Compound  System  Theory  Remark  Result
TS(IrH(CO)3 + HCl → IrH2Cl(CO)3, gas-phase oxidative addition)  S = 0 pathway  ωB97X-D3(BJ)  -  distance between the Cl and H atoms of the bond being broken 1.53 Å; MBO(Cl–H) for the breaking bond 0.52; bond-forming Ir···Cl distance 2.54 Å; Mayer bond order of the incipient Ir···Cl bond 0.41; bond-forming Ir···H distance 1.75 Å; Mayer bond order of the incipient Ir···H bond 0.38
the reactant complex of the gas-phase oxidative addition Rh(acac)(CO) + HCl → RhH(acac)Cl(CO)  singlet; acac: acetylacetonate  ωB97X-D3(BJ)  -  Cl-H bond length (bond that breaks during the reaction) 1.30 Å; bond order (Mayer) of the Cl–H bond broken on going from reactants to products 0.92; rhodium–chlorine distance for the bond that the reaction forms 2.39 Å; MBO of the Rh–Cl bond that forms in the reaction 0.46; rhodium–hydrogen distance for the bond that the reaction forms 2.68 Å; MBO of the Rh–H bond that forms in the reaction 0.00
gas-phase HCl activation by CoCl2 through oxidative addition to yield CoHCl3  -  ωB97X-D3(BJ)  spin-contaminated; a species has a lower, rearranged form  separation in the product of the chlorine and hydrogen atoms whose bond was cleaved 2.60 Å; residual Cl···H Mayer bond order in the product after cleavage of that bond 0.04; length of the newly formed Co–Cl bond in the product 2.06 Å; MBO of the newly formed Co–Cl bond in the product 1.09; length of the newly formed Co–H bond in the product 1.41 Å; MBO of the newly formed Co–H bond in the product 0.85
reactant complex (RC) of the oxidative addition RhCl(PF3)2(g) + HCl(g) → RhHCl2(PF3)2(g)  multiplicity = 1  ωB97X-D3(BJ)  -  Cl-H bond length (bond that breaks during the reaction) 1.32 Å; bond order (Mayer) of the Cl–H bond broken on going from reactants to products 0.85; rhodium–chlorine distance for the bond that the reaction forms 2.46 Å; MBO of the Rh–Cl bond that forms in the reaction 0.43; rhodium–hydrogen distance for the bond that the reaction forms 2.57 Å; MBO of the Rh–H bond that forms in the reaction 0.00